## cubic CaZnSn (F-43m)
an optimally tuned hybrid (PBE-based, with a spin-orbit correction) results
computed smallest vertical gap minus fundamental gap at the optimally tuned hybrid level: 0.16 eV